First-principles data

tetragonal CaMg$_4$Pd$_2$ intermetallic (space group P4$_2$/mnm), cadmium on the magnesium site, substitution level 1/16 / HSE / substitution energy E$_{sub}$ -0.1 eV
rhombohedral zirconium oxide (Zr$_3$O) (space group R$\bar{3}$c), sodium on the zirconium site, substitution level 1/24 / PET-OMat-S (machine-learned potential) / substitution energy E$_{sub}$ 2.0 eV
tetragonal Zr$_2$FePt$_9$ intermetallic (space group P4/mmm), tungsten on the zirconium site, substitution level 1/4 / GGA-PBEsol (remark: not the ground state) / substitution energy E$_{sub}$ 3.5 eV
monoclinic GeSiC$_3$ (space group Cm), phosphorus on the carbon site (site 6 of 6), substitution level 1/18 / SCAN+rVV10 (remark: doubtful: it includes the strain energy of another functional's geometry) / substitution energy E$_{sub}$ -0.7 eV
Zr2PdNi3In2 (space group P-4m2), Y substituting for Zr, 1 in 8 / r²SCAN / substitution energy E$_{sub}$ 0.0 eV
Sr2Zn5Sn3 (space group Cmm2), Ba substituting for Sr (next to 4 Sn and 12 Zn), 1 in 6 / r²SCAN / substitution energy E$_{sub}$ -0.1 eV
tetragonal niobium ruthenium silicide (NbRu$_3$Si$_2$) (space group P4/mmm), molybdenum on the niobium site, substitution level 1/4 / r²SCAN / substitution energy E$_{sub}$ 0.5 eV
cubic TaCo$_2$Al intermetallic (space group Fm$\bar{3}$m), vanadium on the cobalt site, substitution level 1/16 / PET-OMat-S (machine-learned potential) / substitution energy E$_{sub}$ 1.1 eV